NaBaP3O9 (space group P212121)
functional: r²SCAN
field gradient Vzz (Na): -0.93 ×10²¹ V/m²
field gradient's asymmetry (Na): 0.97
quadrupole coupling size (Na): 2.33 MHz
highest NQR line (Na): 1.34 MHz
field gradient Vzz (Ba): 7.43 ×10²¹ V/m²
field gradient's asymmetry (Ba): 0.89

SnCaSr (space group P21/m, No. 11)
functional: r²SCAN
bulk modulus: 32 GPa

BN (space group Fmm2)
functional: r2SCAN+rVV10
effective density of valence states at 300 K: 5.3e+19 per cm³

V2Cs2O5 (space group C2/m, No. 12)
functional: r2SCAN+U
mean Bader basin volume (Cs): 32.5 Å³
mean Bader basin volume (V): 7.8 Å³
mean Bader basin volume (O): 15.4 Å³

Au2RuMg8 (space group Immm, No. 71)
functional: r²SCAN
elastic constant (C44): 56.9 GPa
elastic constant (C55): 50.5 GPa
elastic constant (C66): 35.8 GPa

Hf3TaRh2 (space group P4/mmm)
functional: r²SCAN
colour CIELAB (L*): 78
colour CIELAB (a*): 4
colour CIELAB (b*): 11
colour CIELAB (C*): 12

PtIrWNb (space group Pmmm, No. 47)
functional: r²SCAN
reflectance (450 nm): 59 %
reflectance (550 nm): 58 %
reflectance (633 nm): 59 %
reflectance (650 nm): 59 %

PdRh3Sr2Ge4 (space group P-4m2, No. 115)
functional: r²SCAN
states at the Fermi level per eV per atom of its element (Sr 4d): 0.55
states at the Fermi level per eV per atom of its element (Rh 4d): 0.87
states at the Fermi level per eV per atom of its element (Pd 4d): 0.54
states at the Fermi level per eV per atom of its element (Ge 4s): 0.062
states at the Fermi level per eV per atom of its element (Ge 4p): 0.61

ZnAuSc (space group Immm, No. 71)
functional: r²SCAN
states at the Fermi level: 0.42 per eV per atom

TiMnLu2O6 (space group P21/c, No. 14)
functional: r2SCAN+U shifted to the HSE06 gap
refractive index at 589 nm (nearly perpendicular to the ab plane): 2.20
refractive index at 589 nm (at 10° from a): 2.26
refractive index at 589 nm (along b): 2.30

EuZn2Si2 (space group I4/mmm)
functional: r²SCAN
states at the Fermi level per eV per atom of its element (Eu 5d): 0.20
states at the Fermi level per eV per atom of its element (Eu 4f): 0.23
states at the Fermi level per eV per atom of its element (Zn 3d): 0.009
states at the Fermi level per eV per atom of its element (Si 3p): 0.17

Ni12SiSb3 (space group P4/mmm, No. 123)
functional: r²SCAN
resistivity times mean free path along worst axis: 19.1 ×10⁻¹⁶ Ω m²

In15Mg4Sr (space group P4/mmm, No. 123)
functional: r²SCAN
mean Bader charge (Sr): 1.26 e
mean Bader charge (Mg): 1.45 e
mean Bader charge (In): -0.47 e

C11H14O4 (space group P21, No. 4)
functional: r2SCAN+rVV10
nearest neighbours (H–O): 0.98 Å
nearest neighbours (C–H): 1.08 Å
nearest neighbours (C–C): 1.39 Å
nearest neighbours (C–O): 1.41 Å

Ru2KO6 (space group P-31m, No. 162)
functional: r²SCAN
mean Bader basin volume (K): 20.7 Å³
mean Bader basin volume (Ru): 9.8 Å³
mean Bader basin volume (O): 15.3 Å³

Pd6Ca2GeB (space group R-3m, No. 166)
functional: r²SCAN
states at the Fermi level: 0.36 per eV per atom